Sm3AuO6 (space group P-1) by HSE06, on the structure from r2SCANh → electronic contribution to the relative permittivity at the HSE06 level 4.39